DFT results

Q: What does DFT-PBE give for monoclinic Sn2GeSi3N8 [Pm] (under uniaxial strain of -1.2% in the [001] direction)?
A: The strain energy is 0.857 meV atom⁻¹ and the uniaxial stress (tension positive) is -1.671 GPa.